Computed values

| Formula | System | Method | Remark | Isotropic hyperfine coupling constant of ¹⁷⁷Hf [MHz] | ¹⁷⁷Hf anisotropic hyperfine parameter b (A∥ = a + 2b) [MHz] |
|---|---|---|---|---|---|
| monoclinic hafnium oxide | complex formed by a substitutional Zr impurity at the Hf site and a substitutional In impurity at the Hf site, charge +1, spin 1, about C1 symmetry, nucleus: Hf with 7 O at 2.07 to 2.19 Å, 3.71 Å from the atom with the most spin | HSE06 | the isotropic part lacks core polarization | -11.3 | 0.37 |